With HSE06 with independent particles, at long wavelengths, we obtain for LuBi2O4Br (P4/mmm) (wavelength: 589) a long-wave refractive index by independent particles on HSE06's bands of 2.23 and a long-wave birefringence by independent particles on HSE06's bands of 0.075.

Calculations on SnCa2Se4 (Cmmm) (wavelength: 589) with HSE06 with independent particles, at long wavelengths yield a long-wave refractive index by independent particles on HSE06's bands of 2.45 and a long-wave birefringence by independent particles on HSE06's bands of 0.124.